Calculated properties

compound  system  functional  remark  arithmetic mean of the Br-Ti ICOHP over added Br atoms bonded to 1 Ti [eV]  ICOBI bond index of the Br–Ti bonds, averaged over added Br with Ti coordination number 1
(101) surface of anatase TiO2, initially clean, following adsorption of 3.4 HBr nm⁻²  1.16 nm² cell  r²SCAN+rVV10  from a provisional projection  -3.74  0.87